Calculated properties

## orthorhombic GaInB$_2$Sb$_4$ (space group Amm2)
PBEsol results
K$_0$: 66 GPa

## triclinic Zn$_4$Mg$_2$Se$_3$S$_2$Te (space group P1)
HSE06 results
K$_0$: 58 GPa

## orthorhombic Pt$_4$VMnTi$_2$ (space group Cmmm)
PBEsol results
remark: doubtful
K$_0$: 223 GPa

## tetragonal ordered Cd$_{0.8}$Hg$_{0.2}$Te (space group I-4)
PBEsol results
K$_0$: 41 GPa